DFT (r2SCAN) gives monoclinic WOs3K2O12 (space group Cm) a largest spin moment within a sphere of 0.94 μB.
DFT (r2SCAN) gives monoclinic Cr2MnK2S6 (space group C2/m) a hole mass (along a) of 3.4 m_e, a hole mass (along b) of 3.5 m_e and a hole mass (normal to the ab plane) of 46 m_e.
r²SCAN+rVV10 gives triclinic NbS2Br2 (space group P-1) an elastic constant (C24) of -0.7 GPa, an elastic constant (C25) of -1.6 GPa, an elastic constant (C26) of 11.6 GPa, an elastic constant (C34) of 0.8 GPa, an elastic constant (C35) of 0.0 GPa and an elastic constant (C36) of 1.1 GPa.
DFT (r2SCAN) gives the 119Sn Mössbauer spectrum of Sc3SnS6 (space group R-3) a mean isomer shift against CaSnO3 or SnO2 of 2.45 mm/s.